Formula  Symmetry  Theory  Remark  Mean electronic dielectric constant ε∞  Static refractive index n(0) averaged over directions  experiment
gamma-CuI  F-43m  DFT (PBEsol)  doubtful  6.701  2.589  electronic permittivity = 5.5 (zincblende), refractive index = 2.346 (marshite, at 589 nm, natural crystal)